| Crystal | Case | Theory | Remark | Shortest Ga–C bond [Å] | max. Ga-C bond distance [Å] | r(Ga_ads–Si_surf) [Å] | Height h above the top non-H atom of the adsorbate-free slab [Å] |
|---|---|---|---|---|---|---|---|
| (2×1)-reconstructed Si(100) surface with each dimer atom capped by one H | Ga atom (in C2H6Ga; bonded to 2 C, and to Si of the surface) of reacted GaMe3 (split into C2H6Ga (on Si) and CH3 (on Si)), adsorbed at an areal density of 0.85/nm² | r2SCAN+rVV10 | other products may be lower | 1.96 | 1.97 | 2.41 | 2.5 |